DFT results

Q: What does RPBE//r²SCAN+rVV10 give for the reaction SiH2(g) → SiH2* (addition to dangling bonds; one Si atom bonds to the bare site) at a bare C atom on otherwise H-terminated diamond (110) surface (H on an adjacent C, 1.07 nm² surface cell) (remark: not checked against measurements; a structure isn't fully relaxed)?
A: The reaction energy from separated reactants to product is -1.55 eV.

Q: What does r²SCAN+rVV10//rev-vdW-DF2 give for the reaction C2H4* → 2 CH2* on Al-terminated D023-ZrAl3(110) (remark: not checked against measurements)?
A: The reaction energy at infinite separation of the adsorbed species is -0.69 eV.

Q: What does r²SCAN+rVV10//rev-vdW-DF2 give for the surface step Ir(CH2CHCHCH2)* + O* → Ir* + CH2CHCH(CH2)O* on an Ir(100) surface (remark: this method puts whole depositions too far uphill)?
A: The reaction energy at infinite separation of the adsorbed species is 0.57 eV.

Task: estimate the rev-vdW-DF2 result for the reaction Rh(EtCp)(cod)* + H* → Rh(cod)* + EtCpH* on Rh(100) (EtCpH: 1-ethylcyclopentadiene, cod: 1,5-cyclooctadiene) (remark: this method puts whole depositions too far uphill; an adsorbed state has a lower form, perhaps behind a barrier).
Answer: reaction energy at infinite separation of the adsorbed species -1.81 eV

Q: What does rev-vdW-DF2 give for the elementary step *SiCl2F → *SiClF + *Cl on tetragonal-phase MoSi2(110) with mixed Mo/Si termination (remark: not checked against measurements)?
A: The reaction energy at infinite separation of the adsorbed species is -0.10 eV.

Q: What does HSE06-D3(BJ)//r²SCAN+rVV10 give for the reaction O-Zr(C5H5)(NMe2)2* + O3 → O-Zr(C5H5)(NMe2)(NMeCH2-OOOH)* (oxidant's insertion; following O-H* + ZrCp(NMe2)3 → O-Zr(C5H5)(NMe2)2* + HNMe2; the grafted Zr is bonded to one O of the surface) on α-cristobalite SiO2(101) terminated by 4.9 non-geminal single silanol groups per nm² (surface cell area 1.63 nm²) (remark: not checked against measurements)?
A: The reaction energy from separated reactants to product is -2.69 eV.

Q: What does RPBE//r²SCAN+rVV10 give for the reaction HCl(g) → Cl* + H* (dissociative adsorption; Cl goes to the In adatom and H to the N rest atom) at an adatom and the nearest rest atom (bare In and bare N) on clean InN(000-1)-2×2 with In adatoms (1.30 nm² cell) (remark: not checked against measurements)?
A: The reaction energy from separated reactants to product is -3.30 eV.

Q: What does r²SCAN on r²SCAN+rVV10 geometries give for the reaction Si-O + CH3OH → Si-OCH3 + H-O of one molecule with one Si-O bond in amorphous SiOCN network in which 11% of the atoms are hydrogen (simulation cell Si40O40N18C10H14) (minimum over the sampled bonds of this type) (remark: the same calculation in r2SCAN+rVV10 missed its lab check on reaction energies; the glass is a bond-switching model)?
A: The energy change on reaction, starting from the free gas and the gas-free glass (negative when favoured) is -0.54 eV.

Q: What does HSE06-D3(BJ)//r²SCAN+rVV10 with a ωB97M-V cluster correction give for the etch step (*Ge)Ge(OH)3 + H(g) → *Ge• + GeH(OH)3(g) (H• breaking the last Ge-Ge back bond) on Ge(111), with one H on each top Ge atom (1.25 nm² cell) (remark: not checked against measurements)?
A: The ΔE_rxn (separated reactants → separated products) is -0.80 eV, the energy of reaction from the isolated reactants to the adsorbed products, without desorption is -1.19 eV and the desorption energy of the product molecule is 0.39 eV.

Task: estimate the ωB97M-V//r²SCAN+rVV10 result for the etch step *OH + *OH → *O + H2O(g) (H2O forming from OH and a neighbouring OH; once the site has reacted with 2 HCl) on bare rutile TiO2(110) (1.15 nm² cell) (remark: not checked against measurements; sensitive to the slab's thickness; the initial surface may have a lower form).
Answer: reaction energy with the separated products as the final state 2.34 eV and reaction energy to the adsorbed products, before desorption 0.59 eV

Task: estimate the RPBE//rev-vdW-DF2 result for the loss of one F atom from adsorbed HfHF to the Hf/N-terminated HfN(100) surface, leaving HfH* and F* (remark: this method puts whole depositions too far uphill).
Answer: reaction energy at infinite separation of the adsorbed species 0.69 eV

Q: What does PBE0-D3(BJ) on r²SCAN+rVV10 geometries give for the reaction Si-H + CH3OH → Si-OCH3 + H2 of one molecule with one Si-H bond in hydrogenated amorphous silicon carbide (a-SiC:H, 42 at.% H, Si40C44H60 cell) (minimum over the sampled bonds of this type) (remark: the same calculation in r2SCAN+rVV10 missed its lab check on reaction energies; the glass is a bond-switching model)?
A: The reaction energy (relative to the gas-phase molecule and pristine glass, by-product in the gas phase, negative if exothermic) is -0.91 eV.

Task: estimate the HSE06-D3(BJ)//r²SCAN+rVV10 with a ωB97M-V cluster correction result for the reaction Cl(g) + H* → HCl(g) (abstraction by a radical) at a surface Ge atom on H-covered Ge(001)-2×1 (2.56 nm² cell) (remark: not checked against measurements; the path is probably at a poor site).
Answer: ΔE_rxn from the separated reactants to the separated products -1.38 eV, energy of reaction from isolated reactants to adsorbed products, before any product desorbs -1.59 eV and desorption energy E_des (gaseous product) 0.21 eV

Q: What does r²SCAN+rVV10 give for the reaction Ga-O + HCl → Ga-Cl + H-O of one molecule with one Ga-O bond in amorphous Ga2O3 (at one 2.01 Å bond picked as typical, with the attacked Ga bonded to 6 O, and the leaving O to 3 Ga at angles of 107° and 131° to the bond) (remark: this method missed its lab check on reaction energies; a learned potential made the glass; other bonds change too; the search is unsure in glasses with a metal; the molecule falls apart with no barrier)?
A: The energy change on reaction, starting from the free gas and the gas-free glass (negative when favoured) is 0.69 eV.

Q: What does r²SCAN+rVV10//rev-vdW-DF2 give for NH* → H* + N* on NH-precovered Mo(321) (14.4 NH/nm²) (1.11 nm² surface supercell) (remark: not checked against measurements; the layer rearranges into a higher form than its reference, and a lower one may exist; the search may have missed a lower arrangement of the layer)?
A: The reaction energy at infinite separation of the adsorbed species is -0.52 eV.

Task: estimate the r²SCAN+rVV10//rev-vdW-DF2 result for the reaction Ru(acac)2(CO)2* → Ru(acac)(CO)2* + acac* on Ru(10-11) (acac: acetylacetonate) (remark: this method puts whole depositions too far uphill).
Answer: reaction energy at infinite separation of the adsorbed species -1.23 eV